Hf<sub>4</sub>Mn<sub>2</sub>In<sub>5</sub> in Pbam, #55 by r²SCAN -> B<sub>0</sub> 95 GPa
hexagonal lithium peroxide, (20-21) surface plane by r²SCAN -> specific surface energy 0.8 J/m²